{"formula": "Si₇C₃", "sg": "Cm, no. 8", "xc": "mTASK", "N(E) within ~0.2 eV of EF [states/eV per atom]": 0.096}
{"formula": "CsNbI₅Cl", "sg": "P1, no. 1", "xc": "M05-2X", "calculated band gap [eV]": 3.70}